{"compound": "LaCdPO", "space_group": "P4/nmm, tetragonal", "method": "HSE", "volume per atom [Å3/atom]": 19.9}
{"compound": "TiCuSi", "space_group": "Pnma, orthorhombic", "system": "(112) facet", "method": "r²SCAN", "vacuum work function [eV]": 4.52}
{"compound": "alpha-CsSnBr3", "method": "r2SCAN+rVV10", "enthalpy of formation [eV/atom]": -1.35}
{"compound": "rhombohedral PbZrO3", "space_group": "R3m, rhombohedral", "method": "r²SCAN", "bulk modulus B0 [GPa]": 130, "measured": "PbZrO3 (orthorhombic (I), Pbam): bulk modulus = 154 GPa (K0' fixed at 4, Birch-Murnaghan fit, X-ray diffraction)"}